PBEsol gives NiSbAs (Pmn2₁, orthorhombic) a relative temperature coefficient of the electron-phonon resistivity, d(ln ρ)/dT, at 300 K of 0.36 % per K.